Simulation summary

When YScCuAg in P4mm, #99 is calculated with TPSS (remark: doubtful: it includes the strain energy of another functional's geometry), the E_f is -0.24 eV atom⁻¹.

When MgSc₂HfN₄ in P2/m, #10 ([100] axis strained uniaxially by +3%) is calculated with PET-OMAD-S (machine-learned potential) (remark: without LO-TO splitting), the ω_max(Γ) is 670 cm⁻¹.

When Ca₂MgTeO₆ in C2/m, #12 is calculated with r²SCAN, the m_e* is 0.54 m_0.

We ran GAM on Pd₅SnSe₂ in I4/mmm, #139 (remark: doubtful: it includes the strain energy of another functional's geometry) and found that its E_f is -0.35 eV atom⁻¹.

We ran MACE-MPA-0 (machine-learned potential) on Heusler HfCo2Sn in Fm-3m (remark: without LO-TO splitting) and found that its ω_max(Γ) is 192 cm⁻¹.

When TiNb₂Si₂ in P4/mbm, #127 is calculated with MS1, the cell volume per atom is 15.5 Å^3/atom.

When Ca₃Sn₂PbSe₆ in C2/m, #12 is calculated with SevenNet-0 (machine-learned potential), the cell volume per atom is 27.9 Å^3/atom.

We ran LDA on MgNbIrNi in F4̄3m, #216 (remark: without LO-TO splitting) and found that its ω_max(Γ) is 325 cm⁻¹.